First-principles data

Calculations on monoclinic Ba2GeSe4 (space group P2_1/m, #11) (biaxially strained by +2% in the (100) plane) with r²SCAN yield a maximum distance from Ge to its first-shell neighbors of 2.368 angstrom and an out-of-plane strain normal to (100) of -2.338 %. With r²SCAN, we obtain for monoclinic Ti3Zr2Ge4 (space group P2_1/c, #14) (biaxially strained by +2.4% in the (001) plane) a maximum distance from Ge to its first-shell neighbors of 3.031 angstrom and an out-of-plane strain normal to (001) of -1.182 %. With r²SCAN, we obtain for Si2GeC3 (space group Cm) (+0.8% biaxial strain in the (100) plane) a maximum distance from Ge to its first-shell neighbors of 1.985 angstrom and an out-of-plane strain normal to (100) of -0.153 %. With r²SCAN, we obtain for orthorhombic ordered Sn0.25Ge0.75Te (space group Pmmm, #47) (at 2 gigapascals) a maximum distance from Ge to its first-shell neighbors of 3.019 angstrom and a relative volume change of -3.486 %. With r²SCAN, we obtain for orthorhombic TaTiVGe3 (space group Imm2, #44) (at 15 gigapascals) a maximum distance from Ge to its first-shell neighbors of 2.558 angstrom and a relative volume change of -8.660 %. With r2SCAN+rVV10, we obtain for orthorhombic Ge2Si3C7 (space group Amm2, #38) (remark: doubtful: the result may have an error that comes from the set-up or the analysis) a maximum distance from Ge to its first-shell neighbors of 1.857 angstrom. Calculations on orthorhombic Cu2Ag2EuBaGe4 (space group C222, #21) (-1% uniaxial strain parallel to [001]) with PBEsol yield a maximum distance from Ge to its first-shell neighbors of 2.576 angstrom and an average lateral strain of 0.325 %. Calculations on orthorhombic CoVGe (space group Pnma, #62) (biaxially strained by +2% in the (100) plane) with r²SCAN yield a maximum distance from Ge to its first-shell neighbors of 2.619 angstrom and an out-of-plane strain normal to (100) of -1.859 %. Calculations on orthorhombic IrGe (space group Pnma, #62) (at 3 gigapascals) with r²SCAN yield a maximum distance from Ge to its first-shell neighbors of 2.584 angstrom and a relative volume change of -1.613 %. Calculations on orthorhombic PtZrGe (space group Pnma, #62) with r²SCAN yield a maximum distance from Ge to its first-shell neighbors of 2.897 angstrom. With r²SCAN, we obtain for TiPdGe (space group Pnma) a maximum distance from Ge to its first-shell neighbors of 2.800 angstrom. With r2SCAN+rVV10, we obtain for Sn2Ge2SeTe3 (space group Pm) (+0.8% uniaxial strain along [010]) a maximum distance from Ge to its first-shell neighbors of 2.802 angstrom and an average lateral strain of -0.353 %. With r2SCAN+rVV10, we obtain for monoclinic ordered Sn0.5Ge0.5O (space group Pc, #7) (biaxially strained by +1% in the (010) plane) a maximum distance from Ge to its first-shell neighbors of 1.938 angstrom and an out-of-plane strain normal to (010) of -0.657 %. Calculations on orthorhombic PtLaGe2 (space group Cmcm, #63) (+1.2% uniaxial strain parallel to [010]) with r²SCAN yield a maximum distance from Ge to its first-shell neighbors of 2.548 angstrom and an average lateral strain of -0.428 %. With PBEsol, we obtain for orthorhombic Ge2N2O (space group Cmc2_1, #36) (+2% uniaxial strain parallel to [010]) a maximum distance from Ge to its first-shell neighbors of 1.842 angstrom and an average lateral strain of -0.305 %. Calculations on monoclinic NiPd2PtGe4 (space group Pm, #6) (+1.5% uniaxial strain parallel to [001]) with r²SCAN yield a maximum distance from Ge to its first-shell neighbors of 2.873 angstrom and an average lateral strain of -0.504 %. With HSE06, we obtain for trigonal Ge6SSe3Te2 (space group P3m1, #156) (biaxially strained by +1% in the (0001) plane) (remark: doubtful: the result may have an error that comes from the set-up or the analysis) a maximum distance from Ge to its first-shell neighbors of 3.118 angstrom. Calculations on Ge2TeS3 (space group C2) (+0.5% uniaxial strain along [010]) with HSE06 yield a maximum distance from Ge to its first-shell neighbors of 2.240 angstrom. Calculations on monoclinic Ni7CoSi2Ge2 (space group Pm, #6) (at 5 gigapascals) with r²SCAN yield a maximum distance from Ge to its first-shell neighbors of 2.709 angstrom and a relative volume change of -2.449 %. With r²SCAN, we obtain for monoclinic ordered BaSi0.25Ge0.75 (space group Cm, #8) (+0.8% uniaxial strain parallel to [010]) a maximum distance from Ge to its first-shell neighbors of 2.677 angstrom and an average lateral strain of -0.139 %. Calculations on monoclinic PtHf2Ge (space group P2_1/m, #11) (biaxially strained by +1.5% in the (001) plane) with r²SCAN yield a maximum distance from Ge to its first-shell neighbors of 3.041 angstrom and an out-of-plane strain normal to (001) of -1.847 %. Calculations on orthorhombic Ga2Ba3Ge2 (space group Immm, #71) with r²SCAN yield a maximum distance from Ge to its first-shell neighbors of 2.589 angstrom. Calculations on Si5Ge4Sn (space group Imm2) (at 6 GPa) with HSE06 yield a maximum distance from Ge to its first-shell neighbors of 2.527 angstrom and a relative volume change of -6.245 %. With HSE06, we obtain for orthorhombic PdGeS (space group Pca2_1, #29) (biaxially strained by -0.75% in the (010) plane) a maximum distance from Ge to its first-shell neighbors of 2.461 angstrom and an out-of-plane strain normal to (010) of 0.404 %. With r²SCAN, we obtain for orthorhombic Cu3Ge (+1.6% uniaxial strain parallel to [010]) a maximum distance from Ge to its first-shell neighbors of 2.668 angstrom and an average lateral strain of -0.563 %. With r²SCAN, we obtain for monoclinic Pb2Sr3Ba3SbGe3 (space group C2, #5) (biaxially strained by +1% in the (010) plane) a maximum distance from Ge to its first-shell neighbors of 2.917 angstrom and an out-of-plane strain normal to (010) of -0.619 %. Calculations on Zr3Ni4Si3Ge (space group Imm2) (-1% biaxial strain in the (001) plane) with r²SCAN yield a maximum distance from Ge to its first-shell neighbors of 2.810 angstrom and an out-of-plane strain normal to (001) of 0.700 %. With r²SCAN, we obtain for orthorhombic NiGe2 (space group Cmce, #64) (biaxially strained by +1% in the (010) plane) a maximum distance from Ge to its first-shell neighbors of 3.087 angstrom and an out-of-plane strain normal to (010) of -0.676 %. Calculations on AgGe2Te3 (space group C2/c) (+2% biaxial strain in the (010) plane) with r²SCAN yield a maximum distance from Ge to its first-shell neighbors of 3.022 angstrom and an out-of-plane strain normal to (010) of -1.624 %.